First-principles data

Formula, Space group, System, Functional, Result
Zn₂TiSnN₄, Pmn2₁, -, r²SCAN+rVV10, bulk modulus 167 GPa
ZrSnO4, I41md, -, r2SCAN meta-GGA, energy of formation -2.7 eV per atom
Hf₂Ta₂C₂AsP, P6̄m2, -, r2SCAN meta-GGA, volume 14 Å³ per atom
LiMgO, P-3m1, (10-10) surface, r2SCAN meta-GGA, work function 3.1 eV
TaVO₄, I4₁md, -, Boltzmann equation in r²SCAN+U, "mean width of the phonons, as a share of their frequency, in r2SCAN+U at 300 K 1.7 %"
Cu₂GeO₃, Cmc2₁, -, HSE06 hybrid DFT, calculated least direct gap 2.50 eV; density 3.39 g/cm³; energy above competing phases 74 meV/atom
CdAlSbTe, Pmn2₁, -, r²SCAN+rVV10, bulk modulus 48 GPa
Tl₆TeO₁₂, R3̄, -, r2SCAN meta-GGA, shear modulus 43 GPa; Young's modulus 117 GPa
SrLa₂Ta₂O₃N₄, Cmc2₁, -, HSE06 hybrid DFT, calculated least direct gap 1.84 eV
Sc₃CdO, Pm3̄m, -, r2SCAN meta-GGA, energy of formation -1.5 eV per atom
Zr₉S (011), Fddd, -, r2SCAN meta-GGA, work function 3.7 eV
AgCu2VSe4, P-42m, -, HSE06 hybrid DFT, calculated least direct gap 1.94 eV; calculated band gap with spin-orbit coupling 1.59 eV
HfOs, Pm-3m, -, r2SCAN meta-GGA, density 17.93 g/cm³; energy above competing phases -236 meV/atom; cohesive energy 8.01 eV/atom; states at Fermi level 0.13 per eV per atom
ScZrTiB₆, P6mm, -, r2SCAN meta-GGA, net moment 0.0 μB per atom
Y3CN, C2/m, -, r2SCAN meta-GGA, shear modulus 65 GPa; Young's modulus 159 GPa
BaGeTeO6, P312, -, r2SCAN meta-GGA, lattice thermal conductivity along a at 300 K by the Boltzmann equation in r2SCAN 10.10 W/(m K); lattice thermal conductivity along b at 300 K by the Boltzmann equation in r2SCAN 10.10 W/(m K); lattice thermal conductivity along c at 300 K by the Boltzmann equation in r2SCAN 4.61 W/(m K); free path beyond which half of the heat is carried at 300 K by the Boltzmann equation in r2SCAN 27.9 nm; mean lattice thermal conductivity with one isotope of each element at 300 K by the Boltzmann equation in r2SCAN 8.42 W/(m K); share of the heat-carrying phonons' scattering that is by four-phonon collisions at 300 K by the Boltzmann equation in r2SCAN 5.5 %
La2Ti2O5S2, I4/mmm, (001) surface, r2SCAN meta-GGA, ionization potential 6.5 eV
Y₂Sc₂Zr₂BeB₁₁ (101̄6), P6̄m2, -, r2SCAN meta-GGA, surface energy 2.2 J/m²
Na₂TiSe₃, C2/m, -, HSE06 hybrid DFT, calculated least direct gap 1.78 eV
TiFe₄Co₄ZnGa₂ (114), I4̄m2, -, r2SCAN meta-GGA, surface energy 2.1 J/m²
Zr6N5, P4/mmm, (201) surface, r2SCAN meta-GGA, surface energy 1.8 J/m²
δ′-NbN, P6₃/mmc, spin-orbit: if heavy, r2SCAN meta-GGA, "resistivity at 300 K of a square wire 8 nm wide in r2SCAN, with any correction for spin-orbit coupling 31.4 μΩ cm"
BeSiSb₂, Pmma, -, r2SCAN meta-GGA, net moment 0.0 μB per atom
Sc7Ti4N12, P-1, "double counting: following, bands: r2scan, kelvin: 600, wavelength: 5000", "r²SCAN+DMFT at 600 K with no U on the anions, paramagnetic, from the conductivity under 0.5 eV", plasma energy of the conductivity under 0.5 eV by DMFT 2.56 eV